At the r2SCAN+rVV10 level, CaHg3Cd3O6(OH)Cl (space group Cm) shows an energy of formation of -1.25 eV per atom.
At the r2SCAN level, C$_{2}$Hf$_{3}$Hg (space group P6$_{3}$/mmc) shows a density of 13.44 g/cm³, an energy above competing phases of -10 meV/atom, a cohesive energy of 6.66 eV/atom and a states at Fermi level of 0.25 per eV per atom.
According to r2SCAN+rVV10, Sr5GeTe3 (space group Cmcm) has a volume of 37.9 Å³ per atom.
At the r2SCAN+rVV10 level, C$_{3}$ScZr$_{3}$ (space group Cm) shows a shear modulus of 122 GPa and a Young's modulus of 292 GPa.
At the r2SCAN+rVV10 level, Li2Sb(AsF6)F6 (space group R-3) shows a volume of 11.5 Å³ per atom.
According to the study of adsorption in HSE06 (starting from r2SCAN's structures), the (001) surface of Mo6CdB6 (space group I-4m2) has an adsorption energy of O by HSE06 of 1.33 eV.
According to r2SCAN, the AgNi$_{3}$Pd$_{2}$ (001) surface (space group P$\bar{1}$) has a surface energy of 1.25 J/m².
According to r2SCAN+rVV10, Sc$_{11}$Te$_{16}$ (space group C2/m) has a shear modulus of 26 GPa and a Young's modulus of 63 GPa.
According to r2SCAN, Ba$_{3}$GeNb$_{32}$O$_{56}$ (space group Pm) has an energy of formation of -2.71 eV per atom.
At the r2SCAN level, Lu$_{5}$N$_{6}$Ta (space group C2/m) shows an energy of formation of -1.93 eV per atom.
Experimentally, Cu2Se3Si (β, monoclinic, Cc) has a density of 5.237 g/cm³ (X-ray density). According to r2SCAN+rVV10, Cu$_{2}$Se$_{3}$Si (space group Cc) has a density of 5.32 g/cm³, an energy above competing phases of 19 meV/atom and a cohesive energy of 3.87 eV/atom.
According to r2SCAN+rVV10, against HSE06's band edges, the H$_{\mathrm{i}}$ defect in I$_{2}$NbTe$_{2}$ (space group P$\bar{1}$) has a defect's donor level, below the conduction-band bottom of 0.77 eV, a defect's acceptor level, above the valence-band top of 0.38 eV and a defect's deepest level, from the nearer band edge of 0.38 eV.